{"compound": "perovskite BaZrO3 with 2 Sn for Zr in 8 formula units", "system": "one quasi-random cell, stress-free, space group Cmcm, pseudocubic axes a ≤ b ≤ c, single domain at 0 K and fixed strain", "method": "GGA-PBEsol", "remark": "not checked against measurements; its symmetry isn't settled", "large-signal εr (E ∥ c, ±1 MV/cm)": 43.9, "ΔPc at 1 MV/cm [μC/cm²]": 3.79, "stored energy density U under an electric field of 1 MV/cm along c [J/cm³]": 1.88}
{"compound": "perovskite CaTiO3 with 2 Er substituting for Ti and 1 O vacancy per 8 formula units", "system": "lowest arrangement found, stress-free, space group P1, pseudocubic axes a ≤ b ≤ c, single domain at 0 K and fixed strain", "method": "r2SCAN+rVV10 with PBEsol's Born charges and ε∞", "remark": "this method missed its lab check; the cell is polar, so this may be a frozen ferroelectric's response; r2SCAN+rVV10 overestimates undoped CaTiO3's permittivity", "secant permittivity along a between ±1 MV/cm": 51.7, "a-axis polarisation induced by a field of 1 MV/cm in the less polarisable sense [μC/cm²]": 4.47, "capacitive energy density at an a-axis electric field of 1 MV/cm with the stiffer polarity [J/cm³]": 2.36, "induced polarization P_ind (1 MV/cm, E ∥ a, softer sense) [μC/cm²]": 4.51, "Wst (1 MV/cm, E ∥ a, softer sense) [J/cm³]": 2.36}
{"compound": "perovskite-phase SrHfO3 with 1 lanthanum and 1 sodium co-substituted for strontium in every 8 formula units", "system": "lowest arrangement found, stress-free, space group Pm, pseudocubic axes a ≤ b ≤ c, single domain at 0 K and fixed strain", "method": "DFT-LDA", "remark": "not checked against measurements", "b-axis relative permittivity between −1 and +1 MV/cm": 28.3, "P_ind along b (E = 1 MV/cm, stiffer sense) [μC/cm²]": 2.41, "energy-storage density W at E = 1 MV/cm (E ∥ b, stiffer polarity) [J/cm³]": 1.20, "b-axis polarisation at 1 MV/cm relative to zero field (softer sense) [μC/cm²]": 2.43, "stored energy density ∫E dP from 0 to 1 MV/cm along b, on the softer side of the P–E curve [J/cm³]": 1.21}
{"compound": "rutile TiO2 with 1 Dy for Ti and 1 Ta for Ti in 16 formula units", "system": "lowest arrangement found, stress-free, space group Cm, the ideal rutile cell's axes a ≤ b, single domain at 0 K and fixed strain", "method": "GGA-PBEsol", "remark": "the same calculation in r2SCAN+rVV10 missed its lab check; the rutile cell can't hold a distortion that may lower it; functionals disagree on how polar it is; undoped rutile TiO2 comes out much too soft", "b-axis relative permittivity between −1 and +1 MV/cm": 282, "P_ind along b (E = 1 MV/cm, stiffer sense) [μC/cm²]": 23.00, "energy-storage density W at E = 1 MV/cm (E ∥ b, stiffer polarity) [J/cm³]": 10.71, "b-axis polarisation at 1 MV/cm relative to zero field (softer sense) [μC/cm²]": 26.69, "stored energy density ∫E dP from 0 to 1 MV/cm along b, on the softer side of the P–E curve [J/cm³]": 12.55}
{"compound": "V-substituted TiO2 (rutile phase, 4 V replacing Ti, 1 Ti vacancy, 12 f.u. cell)", "system": "lowest arrangement found, stress-free, space group P1, the ideal rutile cell's axes a ≤ b, single domain at 0 K and fixed strain", "method": "r2SCAN+rVV10 with PBEsol's Born charges and ε∞", "remark": "this method missed its lab check; another form of the cell is lower in this method; the cell is polar, so this may be a frozen ferroelectric's response; undoped rutile TiO2 comes out much too soft", "large-signal εr (E ∥ c, ±1 MV/cm)": 120, "P_ind (1 MV/cm, c axis, stiffer polarity) [μC/cm²]": 10.35, "dielectric energy density at 1 MV/cm along the stiffer of the ±c directions [J/cm³]": 5.01, "dielectric polarization induced by a c-axis bias of 1 MV/cm of the softer polarity [μC/cm²]": 10.78, "c-axis energy storage density (ESD) at 1 MV/cm for the softer polarity [J/cm³]": 5.31}
{"compound": "SrZrO3 (perovskite, 8 f.u. cell, 1 Nb in place of Zr, 1 N in place of O)", "system": "lowest arrangement found, stress-free, space group P1, pseudocubic axes a ≤ b ≤ c, single domain at 0 K and fixed strain", "method": "DFT-LDA", "remark": "not checked against measurements; the cell is polar, so this may be a frozen ferroelectric's response", "secant permittivity along a between ±1 MV/cm": 39.5, "a-axis polarisation induced by a field of 1 MV/cm in the less polarisable sense [μC/cm²]": 3.40, "capacitive energy density at an a-axis electric field of 1 MV/cm with the stiffer polarity [J/cm³]": 1.69, "induced polarization P_ind (1 MV/cm, E ∥ a, softer sense) [μC/cm²]": 3.42, "Wst (1 MV/cm, E ∥ a, softer sense) [J/cm³]": 1.70}
{"compound": "anatase TiO2 co-doped with 1 Y and 1 P on Ti sites per 16 formula units", "system": "lowest arrangement found, stress-free, space group Pm, the ideal anatase cell's axes a ≤ b, single domain at 0 K and fixed strain", "method": "DFT-LDA", "remark": "the same calculation in r2SCAN+rVV10 missed its lab check; the cell is polar, so this may be a frozen ferroelectric's response", "secant permittivity along a between ±1 MV/cm": 53.6, "induced polarization P_ind (1 MV/cm, E ∥ a) [μC/cm²]": 4.66, "energy stored per unit volume at 1 MV/cm in the a direction [J/cm³]": 2.22}
{"compound": "perovskite BaTiO3 with 1 Sc substituting for Ti and 1 H interstitial per 8 formula units", "system": "lowest arrangement found, stress-free, space group P1, pseudocubic axes a ≤ b ≤ c, single domain at 0 K and fixed strain", "method": "r2SCAN+rVV10 with PBEsol's Born charges and ε∞", "remark": "this method missed its lab check; seems to include a switch that may be irreversible; the cell is polar, so this may be a frozen ferroelectric's response", "secant permittivity along a between ±1 MV/cm": 97.4, "a-axis polarisation induced by a field of 1 MV/cm in the less polarisable sense [μC/cm²]": 4.60, "capacitive energy density at an a-axis electric field of 1 MV/cm with the stiffer polarity [J/cm³]": 2.24, "induced polarization P_ind (1 MV/cm, E ∥ a, softer sense) [μC/cm²]": 12.46, "Wst (1 MV/cm, E ∥ a, softer sense) [J/cm³]": 4.67}
{"compound": "rock-salt MgO with 4 Al for Mg and 2 Mg vacancies in 16 formula units", "system": "lowest arrangement found, stress-free, space group C2/m, pseudocubic axes a ≤ b ≤ c, single domain at 0 K and fixed strain", "method": "r2SCAN+rVV10 with PBEsol's Born charges and ε∞", "remark": "not checked against measurements; r2SCAN+rVV10 misses the rise in permittivity seen in real (Be,Mg)O films", "secant permittivity along a between ±1 MV/cm": 29.1, "induced polarization P_ind (1 MV/cm, E ∥ a) [μC/cm²]": 2.49, "energy stored per unit volume at 1 MV/cm in the a direction [J/cm³]": 1.21}
{"compound": "anatase TiO2 with 1 La for Ti and 1 V for Ti in 16 formula units", "system": "lowest arrangement found, stress-free, space group P1, the ideal anatase cell's axes a ≤ b, single domain at 0 K and fixed strain", "method": "GGA-PBEsol", "remark": "the same calculation in r2SCAN+rVV10 missed its lab check; seems to include a switch that may be irreversible; the cell is polar, so this may be a frozen ferroelectric's response", "secant permittivity along a between ±1 MV/cm": 86.5, "a-axis polarisation induced by a field of 1 MV/cm in the less polarisable sense [μC/cm²]": 5.09, "capacitive energy density at an a-axis electric field of 1 MV/cm with the stiffer polarity [J/cm³]": 2.64, "induced polarization P_ind (1 MV/cm, E ∥ a, softer sense) [μC/cm²]": 10.06, "Wst (1 MV/cm, E ∥ a, softer sense) [J/cm³]": 2.81}
{"compound": "perovskite BaZrO3 with 1 Ga for Zr and 1 Ta for Zr in 8 formula units", "system": "lowest arrangement found, stress-free, space group P4/m, pseudocubic axes a ≤ b ≤ c, single domain at 0 K and fixed strain", "method": "GGA-PBEsol", "remark": "not checked against measurements", "large-signal εr (E ∥ c, ±1 MV/cm)": 53.9, "ΔPc at 1 MV/cm [μC/cm²]": 4.68, "stored energy density U under an electric field of 1 MV/cm along c [J/cm³]": 2.31}
{"compound": "rocksalt MgO with 1 B_Mg and 1 Li_Mg per 16 f.u.", "system": "lowest arrangement found, stress-free, space group Cm, pseudocubic axes a ≤ b ≤ c, single domain at 0 K and fixed strain", "method": "DFT-LDA", "remark": "not checked against measurements; r2SCAN+rVV10 misses the rise in permittivity seen in real (Be,Mg)O films", "large-signal εr (E ∥ c, ±1 MV/cm)": 10.0, "ΔPc at 1 MV/cm [μC/cm²]": 0.80, "stored energy density U under an electric field of 1 MV/cm along c [J/cm³]": 0.40}
{"compound": "perovskite SrHfO3 with 1 La for Sr and 1 K for Sr in 8 formula units", "system": "lowest arrangement found, stress-free, space group Pm, pseudocubic axes a ≤ b ≤ c, single domain at 0 K and fixed strain", "method": "r2SCAN+rVV10 with PBEsol's Born charges and ε∞", "remark": "not checked against measurements", "b-axis relative permittivity between −1 and +1 MV/cm": 28.7, "P_ind along b (E = 1 MV/cm, stiffer sense) [μC/cm²]": 2.45, "energy-storage density W at E = 1 MV/cm (E ∥ b, stiffer polarity) [J/cm³]": 1.22, "b-axis polarisation at 1 MV/cm relative to zero field (softer sense) [μC/cm²]": 2.46, "stored energy density ∫E dP from 0 to 1 MV/cm along b, on the softer side of the P–E curve [J/cm³]": 1.23}
{"compound": "superlattice of alternating (110) layers of perovskite SrZrO3 and BaZrO3", "system": "1 and 1 cation planes in turn, stress-free, space group P42/nmc, pseudocubic axes a ≤ b, single domain at 0 K and fixed strain", "method": "GGA-PBEsol", "remark": "not checked against measurements; functionals disagree on whether it's polar; its symmetry isn't settled", "εr (E ⊥ layers, between ±1 MV/cm)": 48.7, "induced polarization P_ind (1 MV/cm, E ⊥ layers) [μC/cm²]": 4.22, "capacitive energy density with an electric field of 1 MV/cm across the layers [J/cm³]": 2.09}
{"compound": "periodic anatase TiO2/ZrO2 (100) heterostructure", "system": "3 and 1 cation planes in turn, stress-free, space group P21/m, the ideal anatase cell's axes, single domain at 0 K and fixed strain", "method": "DFT-LDA", "remark": "the same calculation in r2SCAN+rVV10 missed its lab check", "εr (E ⊥ layers, between ±1 MV/cm)": 71.3, "induced polarization P_ind (1 MV/cm, E ⊥ layers) [μC/cm²]": 6.23, "capacitive energy density with an electric field of 1 MV/cm across the layers [J/cm³]": 3.02}
{"compound": "perovskite-phase SrZrO3 with 1 indium and 1 tantalum co-substituted for zirconium in every 8 formula units", "system": "lowest arrangement found, stress-free, space group P-1, pseudocubic axes a ≤ b ≤ c, single domain at 0 K and fixed strain", "method": "DFT-LDA", "remark": "not checked against measurements", "secant permittivity along a between ±1 MV/cm": 35.2, "induced polarization P_ind (1 MV/cm, E ∥ a) [μC/cm²]": 3.03, "energy stored per unit volume at 1 MV/cm in the a direction [J/cm³]": 1.51}